Computed values

At the SevenNet-l3i5 (machine-learned potential) level, Rb$_3$SO$_4$F (P$\bar{4}$3m) shows a Hill shear modulus of 13.93 GPa, a Hill-averaged Young's modulus of 35.40 GPa, a c$_{11}$ of 42.08 GPa, a c$_{12}$ of 17.47 GPa, a c$_{44}$ of 15.14 GPa and a Poisson's ratio from the Hill-averaged bulk and shear moduli of 0.270.
According to PET-MAD-S 1.6 (machine-learned potential), ordered Sn$_{0.2}$Si$_{0.8}$C (Imm2) has a Hill shear modulus of 156.1 GPa, a Hill-averaged Young's modulus of 369.2 GPa, a frequency of the highest optical mode at Γ in the computed cell of 868.1 cm^-1, a Poisson's ratio from the Hill-averaged bulk and shear moduli of 0.182, an estimated Vickers hardness (empirical correlation) of 23.58 GPa and a longitudinal sound speed in the polycrystalline material of 9.726 km/s.
According to PET-MAD-S 1.6+D3(BJ) (machine-learned potential), BiSe$_2$S$_3$F (P1) has a Hill shear modulus of 9.78 GPa, a Hill-averaged Young's modulus of 24.31 GPa and a Poisson's ratio from the Hill-averaged bulk and shear moduli of 0.242.
At the PET-OMat-S (machine-learned potential) level, Mg$_3$Hg$_5$S$_5$Te$_3$ (P3m1) shows a Hill shear modulus of 13.29 GPa, a Hill-averaged Young's modulus of 36.03 GPa, a c$_{11}$ of 59.43 GPa, a c$_{12}$ of 32.31 GPa, a c$_{13}$ of 30.56 GPa and a c$_{33}$ of 68.42 GPa.
At the SG4 level, ordered Mg$_{0.5}$Hg$_{0.5}$Te (C2/m) shows a Hill shear modulus of 11.86 GPa, a Hill-averaged Young's modulus of 30.52 GPa, a Poisson's ratio from the Hill-averaged bulk and shear moduli of 0.287, a longitudinal sound speed in the polycrystalline material of 2.355 km/s, an aggregate shear-wave velocity V$_S$ of 1.287 km/s and a Debye temperature derived from elastic moduli of 141.0 K.
According to PET-OMat-S (machine-learned potential), Ga4AlAs2Sb3 (Imm2) has a Hill shear modulus of 31.62 GPa, a Hill-averaged Young's modulus of 78.27 GPa, a Poisson's ratio from the Hill-averaged bulk and shear moduli of 0.238, an estimated Vickers hardness (empirical correlation) of 4.774 GPa, a longitudinal sound speed in the polycrystalline material of 4.298 km/s and an aggregate shear-wave velocity V$_S$ of 2.521 km/s.
According to DFT (PBEsol), YScO3 (R3c) has a Hill shear modulus of 74.46 GPa, a Hill-averaged Young's modulus of 192.8 GPa, a c$_{11}$ of 300.9 GPa, a c$_{12}$ of 148.6 GPa and a c$_{13}$ of 95.85 GPa.
At the SevenNet-l3i5 (machine-learned potential) level, V$_2$SiSb$_3$ (P$\bar{4}$m2) shows a Hill shear modulus of 45.70 GPa, a Hill-averaged Young's modulus of 121.5 GPa, a c$_{11}$ of 151.6 GPa, a c$_{12}$ of 124.4 GPa, a c$_{13}$ of 66.51 GPa and a c$_{33}$ of 253.0 GPa.
At the PET-OMAD-S (machine-learned potential) level, Sr$_6$SeTe$_5$ (C2/m) shows a Hill shear modulus of 21.38 GPa, a Hill-averaged Young's modulus of 53.18 GPa, a Poisson's ratio from the Hill-averaged bulk and shear moduli of 0.244, a longitudinal sound speed in the polycrystalline material of 3.579 km/s, an aggregate shear-wave velocity V$_S$ of 2.083 km/s and a Debye temperature derived from elastic moduli of 210.5 K.
According to PET-OMAD-S (machine-learned potential), Sc$_2$Ga$_3$AlN$_6$ (Cmmm) has a Hill shear modulus of 144.7 GPa, a Hill-averaged Young's modulus of 354.4 GPa, a Poisson's ratio from the Hill-averaged bulk and shear moduli of 0.224, a longitudinal sound speed in the polycrystalline material of 8.451 km/s, an aggregate shear-wave velocity V$_S$ of 5.038 km/s and a Debye temperature derived from elastic moduli of 771.9 K.
According to MACE-MPA-0 (machine-learned potential), TlAsTe2 (R3m) has a Hill shear modulus of 12.90 GPa, a Hill-averaged Young's modulus of 33.52 GPa, a c$_{11}$ of 46.16 GPa, a c$_{12}$ of 19.31 GPa, a c$_{13}$ of 20.55 GPa and a c$_{33}$ of 38.42 GPa.
At the MACE-MPA-0+D3(BJ) (machine-learned potential) level, BiSb$_3$P$_4$Te$_4$ (P1) shows a Hill shear modulus of 9.47 GPa, a Hill-averaged Young's modulus of 24.83 GPa and a Poisson's ratio from the Hill-averaged bulk and shear moduli of 0.311.
According to SevenNet-0 (machine-learned potential), Sr$_4$NiPtCu$_2$P$_4$ (Imm2) has a Hill shear modulus of 25.01 GPa, a Hill-averaged Young's modulus of 67.42 GPa, a frequency of the highest optical mode at Γ in the computed cell of 324.8 cm^-1, a ΔE$_{mix}$ vs. P$\bar{6}$m2 Sr$_2$NiCuP$_2$ and P$\bar{6}$m2 Sr$_2$PtCuP$_2$ of -10.66 meV/atom, a Poisson's ratio from the Hill-averaged bulk and shear moduli of 0.348 and a longitudinal sound speed in the polycrystalline material of 4.373 km/s.
At the SG4 level, Sn2Ge7Si3 (P3m1) shows a Hill shear modulus of 36.38 GPa, a Hill-averaged Young's modulus of 92.34 GPa, a c$_{11}$ of 114.0 GPa, a c$_{12}$ of 47.63 GPa, a c$_{13}$ of 32.48 GPa and a c$_{33}$ of 147.7 GPa.
According to EAM (force field), TiTa$_2$Al$_4$ (I4/mmm) has a Hill shear modulus of 21.92 GPa, a Hill-averaged Young's modulus of 61.59 GPa, a c$_{11}$ of 114.8 GPa, a c$_{12}$ of 107.5 GPa, a c$_{13}$ of 84.72 GPa and a c$_{33}$ of 202.6 GPa.
According to rVV10, Sb$_4$Se$_3$ (R$\bar{3}$m) has a Hill shear modulus of 21.06 GPa, a Hill-averaged Young's modulus of 53.58 GPa, a c$_{11}$ of 81.21 GPa, a c$_{12}$ of 27.24 GPa, a c$_{13}$ of 27.50 GPa and a c$_{33}$ of 42.97 GPa.
According to PET-MAD-S 1.6 (machine-learned potential), ordered SrGa$_{1.5}$Al$_{0.5}$ (Cm) has a Hill shear modulus of 29.65 GPa, a Hill-averaged Young's modulus of 71.49 GPa, a Poisson's ratio from the Hill-averaged bulk and shear moduli of 0.205, a longitudinal sound speed in the polycrystalline material of 4.096 km/s, an aggregate shear-wave velocity V$_S$ of 2.494 km/s and a Debye temperature derived from elastic moduli of 284.8 K.
According to DFT (PBEsol), SbInSe$_2$ (Cm) (remark: doubtful: it relaxed to a cell whose proportions differ from the given one's by over 8%) has a Hill shear modulus of 15.94 GPa, a Hill-averaged Young's modulus of 41.46 GPa, a c$_{11}$ of 55.49 GPa, a c$_{12}$ of 23.71 GPa, a c$_{13}$ of 24.61 GPa and a c$_{33}$ of 55.33 GPa.
According to Stillinger-Weber (force field), CdZn$_4$S$_4$Te (R3m) has a Hill shear modulus of 37.55 GPa, a Hill-averaged Young's modulus of 99.75 GPa, a c$_{11}$ of 170.2 GPa, a c$_{12}$ of 80.15 GPa, a c$_{13}$ of 62.10 GPa and a c$_{33}$ of 133.0 GPa.
At the EAM (force field) level, Mo$_3$Co (Pm$\bar{3}$n) shows a Hill shear modulus of 95.37 GPa, a Hill-averaged Young's modulus of 247.5 GPa, a c$_{11}$ of 389.8 GPa, a c$_{12}$ of 110.8 GPa, a c$_{44}$ of 73.62 GPa and a Poisson's ratio from the Hill-averaged bulk and shear moduli of 0.298.
According to PET-MAD-S 1.6 (machine-learned potential), Mg3BeH4F4 (C2) (remark: doubtful: the cell is unstable against strain in DFT) has a Hill shear modulus of 3.36 GPa, a Hill-averaged Young's modulus of 8.38 GPa, a Poisson's ratio from the Hill-averaged bulk and shear moduli of 0.246, a longitudinal sound speed in the polycrystalline material of 2.755 km/s, an aggregate shear-wave velocity V$_S$ of 1.599 km/s and a Debye temperature derived from elastic moduli of 205.3 K.
At the PET-OMat-S (machine-learned potential) level, MgCu2SnTe4 (P-42m) shows a Hill shear modulus of 16.44 GPa, a Hill-averaged Young's modulus of 43.62 GPa, a c$_{11}$ of 55.16 GPa, a c$_{12}$ of 34.76 GPa, a c$_{13}$ of 35.46 GPa and a c$_{33}$ of 56.28 GPa.
At the PET-MAD-S 1.6 (machine-learned potential) level, MgAgGaSe3 (Cm) shows a Hill shear modulus of 17.33 GPa, a Hill-averaged Young's modulus of 46.65 GPa, a Poisson's ratio from the Hill-averaged bulk and shear moduli of 0.346, a longitudinal sound speed in the polycrystalline material of 3.922 km/s, an aggregate shear-wave velocity V$_S$ of 1.905 km/s and a Debye temperature derived from elastic moduli of 216.7 K.
According to MACE-MPA-0 (machine-learned potential), CdGaAlSe3Te (P1) has a Hill shear modulus of 18.22 GPa, a Hill-averaged Young's modulus of 46.25 GPa, a Poisson's ratio from the Hill-averaged bulk and shear moduli of 0.269, a longitudinal sound speed in the polycrystalline material of 3.494 km/s, an aggregate shear-wave velocity V$_S$ of 1.963 km/s and a Debye temperature derived from elastic moduli of 212.2 K.
At the PET-MAD-S 1.6 (machine-learned potential) level, CaLu2SbN (P4/mmm) shows a Hill shear modulus of 44.32 GPa, a Hill-averaged Young's modulus of 112.3 GPa, a c$_{11}$ of 156.2 GPa, a c$_{12}$ of 67.47 GPa, a c$_{13}$ of 43.04 GPa and a c$_{33}$ of 116.5 GPa.
At the DFT (PBEsol) level, In$_3$Al$_2$PSb$_4$ (R3m) shows a Hill shear modulus of 24.10 GPa, a Hill-averaged Young's modulus of 62.32 GPa, a c$_{11}$ of 85.88 GPa, a c$_{12}$ of 35.28 GPa, a c$_{13}$ of 28.40 GPa and a c$_{33}$ of 95.26 GPa.
According to SevenNet-0 (machine-learned potential), V$_4$ZnC$_2$Sb (P$\bar{6}$m2) has a Hill shear modulus of 44.85 GPa, a Hill-averaged Young's modulus of 121.2 GPa, a c$_{11}$ of 204.2 GPa, a c$_{12}$ of 125.8 GPa, a c$_{13}$ of 95.80 GPa and a c$_{33}$ of 183.0 GPa.
According to MACE-MPA-0 (machine-learned potential), TaNb$_2$Pt$_3$ (P4/mmm) has a Hill shear modulus of 110.2 GPa, a Hill-averaged Young's modulus of 288.0 GPa, a c$_{11}$ of 415.4 GPa, a c$_{12}$ of 149.4 GPa, a c$_{13}$ of 167.4 GPa and a c$_{33}$ of 438.7 GPa.
According to PET-OMAD-S (machine-learned potential), K$_2$AuP (Cmcm) has a Hill shear modulus of 10.07 GPa, a Hill-averaged Young's modulus of 26.13 GPa, a Poisson's ratio from the Hill-averaged bulk and shear moduli of 0.297, a longitudinal sound speed in the polycrystalline material of 2.734 km/s, an aggregate shear-wave velocity V$_S$ of 1.468 km/s and a Debye temperature derived from elastic moduli of 162.3 K.
At the MACE-MPA-0 (machine-learned potential) level, YScSeS (Pm) shows a Hill shear modulus of 50.13 GPa, a Hill-averaged Young's modulus of 124.9 GPa, a frequency of the highest optical mode at Γ in the computed cell of 294.2 cm^-1, a ΔE$_{mix}$ vs. R3m YScSe$_2$ and R3m YScS$_2$ of 5.344 meV/atom, a Poisson's ratio from the Hill-averaged bulk and shear moduli of 0.245 and a longitudinal sound speed in the polycrystalline material of 5.581 km/s.
According to PET-OMat-S (machine-learned potential), Ta$_4$WV (P4/mmm) has a Hill shear modulus of 36.36 GPa, a Hill-averaged Young's modulus of 102.7 GPa, a c$_{11}$ of 265.6 GPa, a c$_{12}$ of 160.7 GPa, a c$_{13}$ of 160.4 GPa and a c$_{33}$ of 254.7 GPa.
At the hybrid DFT (HSE06) level, Fe$_2$CoGe (P4/mmm) (remark: doubtful) shows a Hill shear modulus of 80.29 GPa, a Hill-averaged Young's modulus of 203.0 GPa, a c$_{11}$ of 207.9 GPa, a c$_{12}$ of 113.0 GPa, a c$_{13}$ of 105.0 GPa and a c$_{33}$ of 231.6 GPa.